DFT results

a-InGaZnO₄ at a low density of 5.53 g/cm³, O atom (bonded to 3 Ga; 2.59 Å from the defect) at an O vacancy holding two H (charge +2; as one H on metal and a hydroxyl; the missing O was bonded to 1 In, 1 Ga and 1 Zn; nearest metals Zn at 1.9 Å, In at 2.1 Å, Ga at 2.7 Å, Zn at 3.4 Å and Zn at 3.4 Å) / DFT (r2SCAN) (remark: such values missed their lab check; a learned potential made the glass) / oxygen-17 quadrupolar coupling C_Q: -3.43 MHz / η_Q: 0.58